Calculated properties

According to HSE06, the Ag_Si defect in β-silicon nitride (charge -2, spin 1/2, about Cs symmetry, nucleus: Ag with 4 N at 2.04 to 2.09 Å, part of the defect and with the most spin) (remark: transition-metal guests' couplings missed their lab check; the orbital term is left out, and may be large) has a weakest principal component of the silver-107 hyperfine interaction of 4.14 MHz, a middle principal value of A(¹⁰⁷Ag) by magnitude of 83.3 MHz, a ¹⁰⁷Ag A-tensor principal component (largest in magnitude) of 119 MHz and an A_iso core-polarization term for ¹⁰⁷Ag of 15.3 MHz.